Simulation summary

formula  symmetry  system  method  volume per atom [Å³ per atom]
Mn₂GdSi₂  No. 139  (001) biaxial strain, ε = +1.6%  SevenNet-l3i5 (machine-learned potential)  16.2